Q: What does transition-state theory on rev-vdW-DF2//r2SCAN+rVV10 give for tetrakis(dimethylamido)molybdenum adsorbed on amorphous Ta2O5 with 4.7 OH per nm² (1.27 nm² cell) (remark: not checked against measurements; one patch of a glass that a learned potential made; the slab has a lower form)?
A: The log10 of the rate constant for non-dissociative desorption in s⁻¹ at 150 °C is 10.8.

Task: estimate the LDA result for polar o-HfO₂ with 6.25% of the cations replaced by La and 1.56% of the O sites left vacant as compensation (coherently strained (111) film, +1% biaxial, disorder represented by one Hf₃₀La₂O₆₃ quasirandom cell, single ferroelectric domain, 1-axis long, 3-axis parallel to the fluorite-referenced polarization) (remark: not checked against measurements).
Answer: stiffness matrix element C44 87 GPa, stiffness matrix element C55 81 GPa and stiffness matrix element C66 116 GPa

Task: estimate the ωB97M-V//ωB97X-D3(BJ) result for dissociative ionization of gas-phase AsCl₂ by electron impact to give AsCl⁺ + Cl + 2e⁻ (remark: not checked against measurements).
Answer: thermodynamic threshold (T = 0 K) 12.05 eV

Q: What does r2SCAN give for an O atom (bonded to 4 In; 3.05 Å from the defect) at an O vacancy (charge +2; the missing O was bonded to 3 In; nearest metals In at 2.3 Å, In at 2.3 Å, In at 2.5 Å, In at 3.1 Å and In at 3.2 Å) in amorphous multicomponent oxide with In, Ga and Zn cations in a mole ratio of 10:1:1 (remark: such values missed their lab check; a learned potential made the glass)?
A: The oxygen-17 quadrupolar coupling C_Q is 3.24 MHz and the asymmetry parameter η of the electric field gradient tensor is 0.88.

Q: What does a collision-limit estimate on PBE0-D3(BJ) give for the gas-phase reaction Co(tfac)2 → Co(tfac) + tfac (tfac: trifluoroacetylacetonato) (remark: not checked against measurements)?
A: The upper limit of log10 k∞ (k∞ in s⁻¹) at 200 °C is -28.7, the upper limit of log10 k∞ (k∞ in s⁻¹) at 300 °C is -20.0 and the upper limit of log10 k∞ (k∞ in s⁻¹) at 400 °C is -13.9.

Task: estimate the rev-vdW-DF2 result for the band of the symmetric Mo-O stretch of O bonded to Mo (one mode per cell) at the reacting site after the step Si-H* + MoO2Cl2 → Si-MoO2Cl* + HCl on Si(111), with one H on each top Si atom (1.2 nm² cell) (remark: not checked against measurements; the product may have lower forms).
Answer: per-cell infrared absorption intensity for light polarized normal to the surface 15 km/mol

Q: What does ωB97M-V//PBE0-D3(BJ) give for the gas-phase reaction InCp3 + H2O → InCp2(OH) + CpH (remark: not checked against measurements)?
A: The reaction enthalpy at 298 K is 18.7 kJ/mol, the free energy change ΔG for the reaction at 298 K, 1 bar is 16 kJ/mol, the free energy change ΔG for the reaction at 500 K, 1 bar is 13 kJ/mol and the free energy change ΔG for the reaction at 700 K, 1 bar is 9 kJ/mol.

Task: estimate the HSE06 result for Al on La's site next to a vacancy of O in hexagonal La2O3 (space group P-3m1) (in its lowest form at each charge) (remark: not checked against measurements).
Answer: relaxation volume ΔV_rel of the +2 charge state, Fermi energy at the valence band edge -1.2 Å^3, relaxation volume at charge +2, Fermi level at the bottom of the conduction band 0.5 Å^3, change in formation energy per unit tensile biaxial strain in the (001) plane for charge state +2 with the Fermi level at the valence band maximum 225 meV/%, strain sensitivity of the defect formation energy under [100] uniaxial tensile stress, signed minimum over orientations (q = +2, Fermi level at VBM) -19 meV/% and max ∂E_form/∂ε for [100] uniaxial stress, tension positive, maximum taken over orientations, charge state q = +2, εF = VBM 70 meV/%

Task: estimate the HSE06 result for tin replacing aluminum (SnAl) in α-Al₂O₃ (space group R-3c, #167) (charge 0, spin 1/2, about C3 symmetry, nucleus: O with 4 Al at 1.82 to 2.00 Å, 4.21 Å from the atom with the most spin, mean of 3 alike) (remark: this charge is never the stable one; the sign means little, as η is near 1).
Answer: oxygen-17 quadrupole coupling constant (QCC) -2.16 MHz and ηQ 0.99

Task: estimate the r2SCAN+rVV10 result for (1,5-cyclooctadiene)dimethylplatinum adsorbed on α-cristobalite SiO2(101) with 4.9 single silanols per nm² (intact molecule, surface coverage 0.61 nm^-2).
Answer: net Bader charge of the adsorbate 0.09 e and change in vacuum level on adsorption -0.65 eV

Q: What does HSE06 ΔSCF on r2SCAN geometries give for lithium replacing zinc neighboring aluminum replacing gallium (LiZn–AlGa) in GaInO₄Zn (space group P2/m, #10) (Ga and Zn ordered in rows, charge -1, atom: O with 1 Ga at 1.85 Å, 1 Zn at 1.95 Å, 1 Al at 1.98 Å and 1 Li at 1.99 Å, 2.0 Å from the defect) (remark: such values missed their lab check)?
A: The O 1s core-level shift relative to the same site in the perfect crystal is -0.64 eV and the ΔEB(O 1s) relative to the perfect-crystal O site average is -0.58 eV.

Task: estimate the PBE0-D3(BJ)//ωB97X-D3(BJ) result for the vapor-phase elimination of atomic Br from BFBr to give BF (remark: not checked against measurements).
Answer: BDE at 0 K 2.40 eV

Q: What does rev-vdW-DF2 give for substitutional W at the S site in a freestanding 2H-WS₂ monolayer under a tensile biaxial strain of 2% (remark: such values missed their lab check)?
A: The (0/+) level relative to the valence band maximum is 0.39 eV, the (0/+) level's depth below the conduction band minimum is 1.06 eV, the ε(+1/0) − E_vac is -5.48 eV, the (-/0) level relative to the valence band maximum is 1.51 eV, the (-/0) level's depth below the conduction band minimum is -0.06 eV and the ε(0/-1) − E_vac is -4.36 eV.

Q: What does harmonic transition-state theory on rev-vdW-DF2 give for O₂ dissociation (O₂* → 2 O*) on Ru(0001) with 5.9 preadsorbed C₂H₅ per nm² (lateral cell area: 1.02 nm²) (remark: this method missed its lab check on clean surfaces' barriers; any barrier to entering the layer is left out; no saddle was found on the path)?
A: The log10 of the reactive sticking coefficient at 300 °C, neglecting site blocking by the layer is 0.0.

Q: What does r2SCAN+rVV10 give for polar o-ZrO₂ with 3.12% of the cations replaced by Be and 1.56% of the O sites left vacant as compensation ((001) film, εxx = εyy = 0%, single SQS cell (Zr₃₁BeO₆₃)) (remark: not checked against measurements)?
A: The a is 5.270 Å, the unit-cell parameter b is 5.077 Å and the lattice constant c is 5.074 Å.

Task: estimate the ωB97M-V/C-PCM//B3LYP-D4 result for the aqueous cleavage of the Si-O bond of Si(CH2Cl)(OH)2-OSiH3 (a cluster model of a low-k film or a silane's monolayer) by HF with H3O⁺ (associative mechanism, 3 additional explicit waters, preformed etchant complex at 1 mol/L) (remark: this method missed its lab check).
Answer: relative Gibbs energy of the pre-reactive complex (25 °C, separated reactants as zero) 20.4 kJ/mol, free energy of TS1 with respect to the isolated reactants at 25 °C (Si–F formation with 3 H transfers) 78.5 kJ/mol, free-energy difference at 25 °C (first intermediate, an adduct, minus separated reactants) 24.1 kJ/mol, G_rel of intermediate 2 (adduct, 25 °C, reference: reactants at infinite separation) 36.6 kJ/mol, Gibbs free energy of TS3 (H transfer) relative to the separated reactants at 25 °C 40.4 kJ/mol and Gibbs free energy change for forming the third intermediate (adduct) from the isolated reactants at 25 °C 39.2 kJ/mol